With r2SCAN with HSE06 band edges, we obtain for a Mg dopant on a Ga site (Mg_Ga) in AgGaO4Zn2 in I-42m (remark: further charges may be stable) an unpaired electron number in the q = 0 state of 1 and an unpaired electron number in the q = -1 state of 0.00.